Simulation summary

Zn3S2Se (No. 186); DFT-r2SCAN; volume: 20.6 Å³/atom